PBEsol ΔSCF on r2SCAN+rVV10 geometries run on a-SiO2 with F coverage of 4.1 nm⁻², C atom (bonded to 3 H and C; one of 8 alike) of intact adsorbed Hf(NEt2)4, adsorbed at an areal density of 0.69/nm² (remark: its lab check passed, but had no case like this; one small patch, and a learned potential made the glass; the surface is metastable, as it has a lower form) finished: C 1s binding energy (referenced to the vacuum level of the adsorbate-free surface, calibrated to one measured line) = 290.38 eV
PBEsol ΔSCF on r2SCAN+rVV10 geometries run on wurtzite (B4) ZnO with a bare (10-10) surface, C atom (in C4H10AlO; bonded to H, O and 2 C) of the adsorbed product of the step AlMe2(OiPr) → AlMe(OiPr)* + Me*, adsorbed at an areal density of 0.75/nm² (remark: its lab check passed, but had no case like this; the product may have lower forms) finished: C 1s binding energy (referenced to the vacuum level of the adsorbate-free surface, calibrated to one measured line) = 291.62 eV
PBEsol ΔSCF on r2SCAN+rVV10 geometries run on surface-hydroxylated (0001) α-Al2O3 (areal density of bridging OH = 15.3 nm⁻²), C atom (in a molecule with no bond to the surface; bonded to 2 H, N and C; one of 2 alike) of intact adsorbed trimethyl(pyrrolidino)silane, adsorbed at an areal density of 0.73/nm² (remark: its lab check passed, but had no case like this) finished: C 1s binding energy (referenced to the vacuum level of the adsorbate-free surface, calibrated to one measured line) = 290.13 eV
PBEsol ΔSCF on r2SCAN+rVV10 geometries run on bare (110)-oriented molybdenum surface, C atom (in C10H9Ni; bonded to H, 2 C and Ni; one of 4 alike) of reacted NiCp2 (split into C10H9Ni (on Mo) and H (on Mo)), adsorbed at an areal density of 0.89/nm² (remark: its lab check passed, but had no case like this; other products may be lower) finished: EB(C 1s) (EF = 0, calibrated to one experimental line) = 284.24 eV